DFT results

Formula; System; Method; Remark; Result
a-InGaZnO4 (cooling rate 3 K/ps); "O atom (neighbours Ga at 1.88 Å (which has 4 O), Ga at 2.03 Å (5 O), In at 2.12 Å (5 O); 2.09 Å from the defect) at an O vacancy (charge +2; the missing O was bonded to 1 In, 1 Ga and 2 Zn; nearest metals Ga at 1.9 Å, In at 2.1 Å, Zn at 2.5 Å, Zn at 2.5 Å and In at 3.7 Å), broadening of 1 eV, energy axis shifted so the ZnO peak matches experiment"; r2SCAN with a full core hole; "not checked against measurements; a learned potential made the glass"; "peak absorption cross section at the oxygen K edge (1st peak out of 2) 1.29 Mb; absolute height of the 2nd of 2 peaks in the oxygen K-edge absorption spectrum 0.58 Mb"
a-InZnO (In:Zn = 1:2); "O atom (neighbours Zn at 1.99 Å (which has 4 O), Zn at 2.01 Å (4 O), Zn at 2.01 Å (4 O), In at 2.08 Å (4 O); 2.63 Å from the defect) at an O vacancy (charge 0; the missing O was bonded to 2 In and 1 Zn; nearest metals In at 1.6 Å, Zn at 1.6 Å, In at 2.1 Å, Zn at 2.9 Å and Zn at 3.2 Å), broadening of 1 eV, energy axis shifted so the ZnO peak matches experiment"; r2SCAN with a full core hole; "not checked against measurements; a learned potential made the glass"; "peak absorption cross section at the oxygen K edge (1st peak out of 2) 1.00 Mb; absolute height of the 2nd of 2 peaks in the oxygen K-edge absorption spectrum 1.18 Mb"
amorphous InGaZnO_x (In/Ga/Zn molar ratio 2/1/3); O atom (neighbours In at 2.14 Å (which has 5 O), In at 2.24 Å (6 O), In at 2.26 Å (5 O), In at 2.30 Å (6 O)), sample 4, generated by quenching, no defect introduced, smeared by 1 eV, energy axis anchored to the peak position measured for ZnO; r2SCAN with a full core hole; "not checked against measurements; a learned potential made the glass"; "peak absorption cross section at the oxygen K edge (1st peak out of 3) 1.36 Mb; absolute height of the 2nd of 3 peaks in the oxygen K-edge absorption spectrum 0.73 Mb; maximum cross-section of the 3rd of 3 peaks in the O K-edge absorption spectrum 0.43 Mb"